Simulation summary

* CaTiO3 (perovskite), space group Pnma, unstressed, pseudo-cubic axes ordered a ≤ b ≤ c, fixed-strain monodomain response at 0 K: r2SCAN+rVV10 with PBEsol's Born charges and ε∞ (remark: this method missed its lab check; the soft mode is very sensitive to the pseudopotentials; r2SCAN+rVV10 overestimates undoped CaTiO3's permittivity) c-axis relative permittivity between −1 and +1 MV/cm 191, P_ind along c (E = 1 MV/cm) 16.84 μC/cm², energy-storage density W at E = 1 MV/cm (E ∥ c) 5.67 J/cm³
* amorphous InGaZnO4 with a low mass density of 5.24 g cm⁻³, 24 Ga atoms, pristine structure from quench run 6: DFT-r2SCAN (remark: such values missed their lab check; a learned potential made the glass) mean absolute C_Q(⁷¹Ga) (all sites) 15.7 MHz, average absolute nuclear quadrupole coupling constant (C_Q) of ⁷¹Ga for the 21 sites with 4-fold oxygen coordination 16.3 MHz, average absolute nuclear quadrupole coupling constant (C_Q) of ⁷¹Ga for the 3 sites with 5-fold oxygen coordination 11.7 MHz
* [In(HO2)2(H2O)5]⁺ cation in water, capped octahedral, singlet, ligand bound by 2 O, protonated at O ×2; ligand, in any protonation state: peroxide: B3LYP-D4/C-PCM with no outer waters oxygen–hydrogen bond length for the most positive hydrogen 0.972 Å, zero point energy EZP 412.5 kJ mol⁻¹, co-ordination number of the indium centre 7
* amorphous SiO2 with 4.1 OH per nm², reaction Ru(tmm)(CO)3 → Ru(tmm)(CO)2* + CO (Ru(tmm)(CO)3 = tricarbonyl(trimethylenemethane)ruthenium) at a full inhibitor layer of butyl(dimethylamino)dimethylsilane (bound by SiMe2(nBu)(NMe2) + H* → SiC6H15* + C2H7N; 2.1 per nm²), less one molecule per cell,, 1.45 nm² cell, gas at 10 Pa: transition-state theory on r2SCAN+rVV10 (remark: not checked against measurements; one patch of a glass that a learned potential made; the slab has a lower form; with estimated vibrations) log10 of the net rate per site in s⁻¹ at 150 °C, ignoring competing reactions -15.8, log10 of the net rate per site in s⁻¹ at 250 °C, ignoring competing reactions -13.1, log10 of the net rate per site in s⁻¹ at 350 °C, ignoring competing reactions -11.3
* hydroxylated monoclinic HfO2(-111), with 2.3 terminal OH and 2.3 bridging OH per nm², after replacing 3.1 OH per nm² by F, removal of one surface atom as HfF4(g), 1.31 nm² cell: HSE06//r2SCAN+rVV10 (remark: not checked against measurements; an upper bound) energy cost of removal at the easiest site found, with any ligands abstracted from the surface 5.78 eV
* Si(111), with one H on each top Si atom, etch step (*Si)SiI3 + HF(g) + H2O(g) → *SiH + H2O(g) + SiI3F(g) (HF breaking the last Si-Si back bond, with H2O as the proton's relay), 1.15 nm² cell: r2SCAN+rVV10 (remark: its k-points omit Γ, so the gap may be too wide; the saddle covers only part of the step) calculated band gap of the thin slab at the transition state, including surface states 1.10 eV
* cyclo[C(CCH3)CHCH(O)CHCH]* + O* → cyclo[C(CCH2)CHCH(O)CHCH]* + OH* on Ru(10-11): rev-vdW-DF2 breaking C-H bond distance at the TS 1.43 Å, r(H···O) of the newly forming bond in the transition structure 1.36 Å, imaginary frequency of the transition state (magnitude, rigid slab) 1454 cm⁻¹, Bader charge on the adsorbate in the transition state (net) -1.85 e, ΔZPE‡ (forward) -0.12 eV
* amorphous In2O3, O atom (bonded to 4 In; 3.34 Å from the defect) at interstitial H (charge -1; as H on metal; nearest metals In at 1.9 Å, In at 2.0 Å, In at 2.8 Å, In at 2.8 Å and In at 3.3 Å): HSE06 on r2SCAN geometries (remark: such values missed their lab check; a learned potential made the glass; usually not the lowest form at this charge) ¹⁷O QCC (C_Q) 2.20 MHz
* bixbyite Y2O3, substitutional Pt impurity at the Y site, at the 24d position, 6 × O at ⟨d⟩ = 2.28 Å: DFT-r2SCAN Bader charge on Pt for defect charge state q = +3 1.92 e, Bader charge on Pt for defect charge state q = +2 1.74 e, Bader charge on Pt for defect charge state q = +1 1.52 e, Bader charge on Pt for defect charge state q = 0 1.18 e, Bader charge on Pt for defect charge state q = -1 0.73 e, Bader charge on Pt for defect charge state q = -3 -0.21 e
* α-Al2O3 [R-3c], Fe on Al's site, charge +1, spin 1, about C1 symmetry, nucleus: O with 1 Fe at 1.87 Å and 3 Al at 1.88 to 2.03 Å, 1.87 Å from the atom with the most spin, the higher in isotropic coupling's size of 2 such: DD-PBE0 on HSE06 geometries isotropic part of the ¹⁷O hyperfine tensor -0.60 MHz, anisotropic ¹⁷O hyperfine coupling constant b (A∥ = a + 2b) -5.26 MHz, ¹⁷O quadrupolar coupling constant CQ -5.00 MHz, spin-up minus spin-down electron count in the atom's Voronoi cell -0.011 electrons
* the gas-phase protolysis Pt(MeCp)(CH3)3 + HI → Pt(CH3)3I + MeCpH, MeCpH: 1-methylcyclopentadiene: transition-state theory with Eckart tunneling on PBE0-D3(BJ)//ωB97X-D3(BJ) (remark: the same calculation in ωB97M-V missed its lab check on rates) log₁₀ of the rate coefficient in cm³ molecule⁻¹ s⁻¹ at 100 °C in the high-pressure limit -20.0, log₁₀ of the rate coefficient in cm³ molecule⁻¹ s⁻¹ at 200 °C in the high-pressure limit -18.8, log₁₀ of the rate coefficient in cm³ molecule⁻¹ s⁻¹ at 300 °C in the high-pressure limit -17.9, log₁₀ of the rate coefficient in cm³ molecule⁻¹ s⁻¹ at 400 °C in the high-pressure limit -17.3
* cluster of 5 Al atoms on a 4H-SiC(0001) surface whose top-layer Si atoms are each terminated by a single H, without surface reaction: DFT-PBEsol (remark: the same calculation in r2SCAN+rVV10 missed its lab check; a larger cell may hold a lower, longer shape; rests on an intact structure that is metastable against reacting with the surface) energy of the heaped or upright form less the flat-lying form -0.26 eV